Calculations on a surface Mo atom (bonded to 10 Mo, and to O and Si of the adsorbate; 0.1 Å above the adsorbate-free surface's top heavy atom) beside intact adsorbed Si(OEt)4 on clean (110) surface of molybdenum (coverage 0.89 per nm²) with r2SCAN+rVV10 (remark: partly dissociated, with a bond stretched by over 18%) yield a smallest bond length d(Mo–Mo) of 2.69 Å, a longest Mo–Mo bond of 3.21 Å, a surface–adsorbate Mo–O bond length of 2.38 Å and a surface–adsorbate Mo–Si bond length of 2.58 Å.